First-principles data

r²SCAN+rVV10 predicts that the reaction O-H* + MoO2Cl2 → O-MoO2Cl* + HCl at a full inhibitor layer of acetic acid (bound by AcOH + OH* → C2H3O2* + H2O; 4.5 per nm²), less one molecule per cell, on hydroxylated monoclinic ZrO2(-111), with 4.5 bridging OH per nm² (1.33 nm² cell) has a reacting H-Cl distance at the transition state of 1.84 Å, a reacting Mo-O distance at the transition state (shorter of two) of 2.06 Å, a longer reacting Mo–O bond distance at the saddle point of 2.19 Å, a reacting O-H distance at the transition state of 1.02 Å and a reacting Mo-Cl distance at the transition state of 3.01 Å.
r²SCAN with semicore states gives a Zn atom (bonded to 4 O at 1.93 to 2.07 Å) in glassy InGaZnO4 (defect-free, quenched sample 8) (remark: such values missed their lab check; a learned potential made the glass) a QCC C_Q for Zn-67 of 19.8 MHz.
r2SCAN meta-GGA predicts that O replacing N neighboring Y replacing Al (O_N–Y_Al) in AlN (in its lowest form at each charge) (remark: not checked against measurements) has a lowest principal elastic dipole moment at charge -1 and EF = Ev (positive sign: defect expands the lattice) of 14.8 eV, a middle principal elastic dipole moment at charge -1, Fermi level at VBM (sign convention: positive expands the crystal) of 27.6 eV and a maximum principal elastic dipole, charge -1, EF − E_VBM = 0 (positive for expansion) of 28.8 eV.
r2SCAN meta-GGA gives vanadium-doped monoclinic Hf0.5Zr0.5O2, S.G. P21/c, cation-site fractions 12.5% V and 3.12% compensating vacancies (stress-free, one quasi-random Zr14Hf13V4O64 cell) (remark: not checked against measurements) a shortest cell edge in the pseudocubic setting of 5.095 Å, an intermediate pseudo-cubic cell parameter of 5.139 Å and a length of the longest pseudocubic cell edge of 5.354 Å.
HSE06 hybrid DFT gives F on O's site in a stack of amorphous ZrO2 between Pt(111) electrodes (2.4 Å from the electrode's outer plane at interface 1, at a site bonded to 1 Pt + 3 Zr, 9.9×10¹³ per cm²) (remark: one site in one model; run without spin) a number of electrons the electrode gains from the defect, from Bader analysis of 0.37 and a Bader partial charge of F of -0.81 e.
PBE0-D3(BJ) predicts that gaseous YCl3(NCMe) (NCMe: acetonitrile) has an electric dipole moment of 10.24 D, a HOMO eigenvalue of -8.25 eV, a calculated E_LUMO − E_HOMO of 6.45 eV, an E_ZPE of 130.4 kJ/mol, a S°(298 K) of 461 J/(mol K) and a harmonic vibrational frequency of the most intense IR band of 364 cm^-1.
LC-ωPBE-D3(BJ)/SMD//B3LYP-D4 gives the aqueous oxidation of the Si-Si bond of SiH2(OH)-SiH2BH3⁻ (a cluster model of boron-doped silicon) by HO2⁻ (3 further explicit waters, etchant at 1 mol/L, multistep oxidation) (remark: this method missed its lab check; the change with temperature is unreliable; continuum solvation is poor at so high a charge) a log10 of the Eyring rate constant per bond (s⁻¹) at 80 °C and 1 M etchant of -0.3.
r²SCAN+rVV10 predicts that polar orthorhombic (Pca21) ZrO2 with Ti on 3.12% of the cation sites (stress-free, one quasi-random Zr31TiO64 cell, single domain, axis 1 the long one and 3 along the polarization as counted from fluorite) has an e33 (clamped-ion) of 0.67 C/m2, an internal-strain contribution to the piezoelectric constant e33 of -2.54 C/m2 and a clamped-ion C33 of 424 GPa.
ωB97M-V//ωB97X-D3(BJ) predicts that the ScCl(NCO)⁻ + Cl dissociation channel of isolated ScCl2(NCO)⁻ (remark: not checked against measurements) has a reaction energy for dissociation at 0 K of 5.46 eV.
ωB97M-V/SMD//B3LYP-D4 with no outer waters gives [V(NH3)(H2O)5]³⁺ dissolved in water (octahedral, triplet) an E(HOMO) of -11.248 eV, a LUMO energy level (E_LUMO, potentially a diffuse state) of -1.344 eV, a solvation free energy (continuum model) of -1930.6 kJ/mol and a dipole moment about the center of mass of 4.13 D.
scalar-relativistic MP2 gives a pair of neutral Te and Tl atoms in vacuum (lowest electronic state found, head-on collision, by centre-of-mass energy) (remark: not checked against measurements; lacks spin-orbit coupling, which matters here) a r_min at 1 eV of 2.070 Å, a r_min at 3 eV of 1.978 Å, a r_min at 10 eV of 1.796 Å, a r_min at 30 eV of 1.568 Å and a r_min at 100 eV of 1.291 Å.
HSE06 on r²SCAN+rVV10 geometries predicts that Nb,N-codoped monoclinic Hf0.5Zr0.5O2 (P21/c) with Nb on 12.5% of cation sites and N on 6.25% of anion sites (stress-free, one quasi-random Hf14Zr14Nb4O60N4 cell) (remark: not checked against measurements) has a highest occupied level relative to that of the polar Pca2_1 phase, aligned at the anions of -0.12 eV and a CBM relative to the polar Pca21 phase's CBM, anion-aligned of 0.05 eV.